Calculated properties

| formula | symmetry | system | theory | remark | spin population summed over all Cl atoms [electrons] | spin population summed over all F atoms [electrons] | spin population summed over all O atoms [electrons] | spin population summed over all Zr atoms [electrons] |
|---|---|---|---|---|---|---|---|---|
| monoclinic ZrO2 | P21/c | Cl on O's site next to interstitial F, charge +1, spin 1/2, on the O site with 3 Zr at a mean 2.09 Å, about C1 symmetry | PBEsol on HSE06 geometries | this charge is never the stable one | 0.27 | 0.01 | 0.73 | -0.01 |